Calculated properties

Formula; Space group; System; Method; net spin within the atom's Voronoi cell [electrons]
Si; -; interstitial manganese (Mn_i), charge 0, spin 3/2, about C3v symmetry, nucleus: Si with 4 Si at 2.35 to 2.36 Å, 5.94 Å from the atom with the most spin, mean of 3 alike; DD-PBE0 on HSE06 geometries; 0.001
4H-SiC; P6_3mc; cobalt-on-silicon substitution (Co_Si), 4H polytype, charge -2, spin 3/2, on the hexagonal site of Si, about C3v symmetry, nucleus: Co with 4 C at 2.02 to 2.03 Å, part of the defect and with the most spin; DD-PBE0 on HSE06 geometries; 2.359
m-HfO2; -; chromium-on-hafnium substitution (Cr_Hf), charge -1, spin 3/2, about C1 symmetry, nucleus: Hf with 7 O at 2.04 to 2.24 Å, 3.09 Å from the atom with the most spin; r2SCAN on HSE06 geometries; 0.003